Computed values

Within harmonic transition-state theory on r2SCAN+rVV10//rev-vdW-DF2, the Ru(0001) surface step CH₃CH₂OH(a) → CH₂CH₂OH(a) + H(a) (1.9 MeCp/nm² preadsorbed) (surface cell area 1.59 nm²) (remark: the same calculation in rev-vdW-DF2 missed its lab check on clean surfaces' barriers; any barrier to entering the layer is left out) is found to have a common logarithm of the reaction probability per surface collision from the gas phase at 300 °C, layer blocking not included of -4.0.